We ran hybrid DFT (HSE06) on Ba5MgSc2Mo2O15 (P63/mmc, No. 194) and found that its formation energy per atom is -2.9 eV/atom. When Zn2Be3Te5 (Cmc21, No. 36) is calculated with DFT (r2SCAN), the formation energy per atom is -0.5 eV/atom. We ran hybrid DFT (HSE06) on As2O5 (C2/c, No. 15) and found that its net spin moment is 0.0 Bohr magnetons per atom. When LiRh2Al (100) (Fm-3m, No. 225) is calculated with DFT (r2SCAN), the surface formation energy is 2.0 J/m².